Task: estimate the r2SCAN result for monoclinic Co<sub>2</sub>Si<sub>2</sub>Ti<sub>3</sub>Zr (Pm, monoclinic).
Answer: mean Si-site bond distance (CN = 9) 2.589 angstrom